First-principles data

Within r²SCAN, Zn2Cd4S5Te in No. 156 is found to have a calculated min. direct gap of 0.656 eV.